First-principles data

## Ca₂Au₃Bi in P6/mmm, No. 191
DFT (LDA) results
remark: doubtful
density of states within about 0.4 eV of the Fermi energy: 0.378 states/eV per atom

## WPd₄Au in Pmmm, No. 47
DFT-PBEsol results
density of states within about 0.4 eV of the Fermi energy: 0.588 states/eV per atom

## Nb6FeSn in Pm-3
rev-vdW-DF2 results
density of states within about 0.4 eV of the Fermi energy: 1.054 states/eV per atom

## Y₃Zn₉Al₂ in C2/m, No. 12, aluminum-site germanium (Ge_Al), sublattice concentration 1/4
DFT-r2SCAN results
density of states within about 0.4 eV of the Fermi energy: 0.406 states/eV per atom

## Ti₅Se₈ in C2/m, No. 12, selenium-site sulfur (S_Se) (site 3 of 3), sublattice concentration 1/16
DFT-r2SCAN results
density of states within about 0.4 eV of the Fermi energy: 0.648 states/eV per atom

## NbN in P-62m, No. 189, neutral nitrogen vacancy (V_N), 36-atom host supercell
mBEEF results
density of states within about 0.4 eV of the Fermi energy: 0.236 states/eV per atom

## HfNi6Ga6 in C2/m, Zn substituting for Ga (site 3 of 3), 1 in 12
DFT-PBEsol results
density of states within about 0.4 eV of the Fermi energy: 0.585 states/eV per atom

## rock-salt ScSe in Fm-3m, In substituting for Sc, 1 in 16
DFT-r2SCAN results
density of states within about 0.4 eV of the Fermi energy: 0.530 states/eV per atom

## Ba₈La in I4/mmm, No. 139
DFT-HSE06 results
density of states within about 0.4 eV of the Fermi energy: 1.503 states/eV per atom

## Fe₃AlSi₂ in P4/mmm, No. 123
DFT-r2SCAN results
density of states within about 0.4 eV of the Fermi energy: 0.567 states/eV per atom

## Zr4MoIn3 in P4/mmm, neutral Mo-on-Zr antisite (12-fold site), 32-atom cell
DFT-HSE06 results
density of states within about 0.4 eV of the Fermi energy: 0.503 states/eV per atom

## YB₆ in Pm-3m, No. 221
DFT-PBEsol results
density of states within about 0.4 eV of the Fermi energy: 0.119 states/eV per atom

## Hf₂Ta₃VC₆ in P3m1, No. 156, neutral carbon vacancy (Vac_C) (site 2 of 6), 48-atom host supercell
r²SCAN+SOC results
density of states within about 0.4 eV of the Fermi energy: 0.292 states/eV per atom

## YSc₂Al in P4/mmm, No. 123, neutral antisite scandium on the aluminum sublattice (Sc_Al), 32-atom host supercell
DFT-HSE06 results
density of states within about 0.4 eV of the Fermi energy: 0.983 states/eV per atom

## Ni8Cu in I4/mmm, neutral Cu-on-Ni antisite (next to 1 Cu and 11 Ni), 27-atom cell
v2-sregTM results
density of states within about 0.4 eV of the Fermi energy: 1.256 states/eV per atom
spin polarisation near the Fermi level: -65.63 %
total spin moment per cell: 13.08 μ_B
maximum site-projected spin moment: 0.602 μ_B

## CoNi3Ge2Si2 in Amm2, Ir substituting for Co, 1 in 4
DFT-HSE06 results
density of states within about 0.4 eV of the Fermi energy: 0.138 states/eV per atom

## L12 Ni₃Fe
WC results
density of states within about 0.4 eV of the Fermi energy: 0.870 states/eV per atom
spin polarisation near the Fermi level: -59.62 %
maximum site-projected spin moment: 2.843 μ_B
experimental value: ordered moment 2.97 μB (Cu3Au type (L1_2), for Fe, 298 K, neutron diffraction and magnetization)

## Hf₂Ta₂C₃ in P-1, No. 2, neutral antisite tantalum on the hafnium sublattice (Ta_Hf), 35-atom host supercell
DFT-PBEsol results
remark: doubtful: it relaxed to a cell whose proportions differ from the given one's by over 8%
density of states within about 0.4 eV of the Fermi energy: 0.295 states/eV per atom

## VCr₃ in P4/mmm, No. 123, neutral chromium vacancy (Vac_Cr) (next to 8 Cr), 32-atom host supercell
rVV10 results
density of states within about 0.4 eV of the Fermi energy: 0.827 states/eV per atom

## Co₄PtNi in Pmm2, No. 25, neutral platinum vacancy (V_Pt), 36-atom host supercell
BEEF-vdW results
density of states within about 0.4 eV of the Fermi energy: 1.116 states/eV per atom
spin polarisation near the Fermi level: -66.96 %
total spin moment per cell: 46.32 μ_B
maximum site-projected spin moment: 1.772 μ_B

## MgTiPd₁₄ in P4/mmm, No. 123
WC results
density of states within about 0.4 eV of the Fermi energy: 1.064 states/eV per atom

## Ti₃Co₂Li₃ in P-62m, No. 189
OFR2 results
density of states within about 0.4 eV of the Fermi energy: 0.764 states/eV per atom

## PdNiGe in P4/nmm, No. 129
N12 results
density of states within about 0.4 eV of the Fermi energy: 0.237 states/eV per atom

## ZrNb₂WN₄ in P3m1, No. 156, niobium-site molybdenum (Mo_Nb) (site 1 of 2), sublattice concentration 1/8
DFT-PBEsol results
density of states within about 0.4 eV of the Fermi energy: 0.320 states/eV per atom

## InCrO₂ in R-3m, No. 166, chromium-site nickel (Ni_Cr), sublattice concentration 1/7
DFT-PBEsol results
remark: doubtful: the moment doesn't fit the electron count, so bands are partly filled on this k-mesh
density of states within about 0.4 eV of the Fermi energy: 0.412 states/eV per atom
spin polarisation near the Fermi level: 79.37 %
total spin moment per cell: 18.86 μ_B
maximum site-projected spin moment: 2.402 μ_B

## Sc₃ZnAl₃Ge₂ in P31m, No. 157, germanium-site silicon (Si_Ge), sublattice concentration 1/6
r²SCAN+SOC results
density of states within about 0.4 eV of the Fermi energy: 0.431 states/eV per atom

## La₆CoZn₂ in P-62m, No. 189, neutral lanthanum vacancy (V_La) (14-fold site), 27-atom host supercell
r²SCAN+rVV10 results
density of states within about 0.4 eV of the Fermi energy: 1.077 states/eV per atom

## Be₃Nb in R-3m, No. 166, neutral niobium vacancy (V_Nb) (16-fold site), 48-atom host supercell
r²SCAN-L results
density of states within about 0.4 eV of the Fermi energy: 0.352 states/eV per atom

## Sn₄AsTe₂S in P2/m, No. 10
DFT-PBEsol results
density of states within about 0.4 eV of the Fermi energy: 0.383 states/eV per atom

## ordered W₀.₅Mo₀.₅Rh in Pmm2, No. 25, neutral antisite tungsten on the rhodium sublattice (W_Rh) (site 2 of 2), 32-atom host supercell
DFT-HSE06 results
density of states within about 0.4 eV of the Fermi energy: 0.634 states/eV per atom

## Ti₂Rh in I4/mmm, No. 139, rhodium-site gallium (Ga_Rh), sublattice concentration 1/9
DFT-HSE06 results
density of states within about 0.4 eV of the Fermi energy: 0.406 states/eV per atom

## alpha-Ti₃C₂Si, titanium-site chromium (Cr_Ti) (3-fold site), sublattice concentration 1/24
DFT-PBEsol results
density of states within about 0.4 eV of the Fermi energy: 0.348 states/eV per atom